LDA (VWN) run on MoCo [P4/mmm, #123], in the MoIr lattice finished: calculated band gap = 0.0 eV
DFT (PBEsol) run on AcAg₂BSe₃S [P1, #1] (remark: doubtful: the gap is so narrow that the bands may be crossed or inverted) finished: calculated band gap = 0.1 eV
r2SCAN meta-GGA run on BaAgIn₆ [P4/mmm, #123] finished: calculated band gap = 0.0 eV
r2SCAN0 run on InGa₂Al₂N₅ [Cm, #8] finished: calculated band gap = 3.8 eV
r2SCANh run on BaSrGe₄Sb₄ [P2/m, #10] finished: calculated band gap = 0.3 eV
PBE0 run on In₄Al₂PAs₅ [P3m1, #156] finished: calculated band gap = 1.7 eV
HSE06 hybrid DFT run on Al₂Si₂O₇ [C2/m, #12] finished: calculated band gap = 7.4 eV
DFT (PBEsol) run on LiNbO3-type ZnSnO₃ [R3c, #161], +4.5% axial strain along [11̄00] at fixed cross-section finished: calculated band gap = 0.9 eV; vs measured: unstrained ZnSnO3 (R3c): band gap = 3.4 eV
HSE06 hybrid DFT run on Fe₇Ga [I4/mmm, #139], ε_biax = +3% in the (110) plane finished: calculated band gap = 0.0 eV
HSE06 hybrid DFT run on CaWO4 [I41/a], +3% uniaxial strain along [001], other dimensions held finished: calculated band gap = 5.8 eV
HSEsol run on PdAuZn [Cm] finished: calculated band gap = 0.0 eV
HSE06 hybrid DFT run on Zr₃Te₄ [R3̄m, #166] finished: calculated band gap = 0.0 eV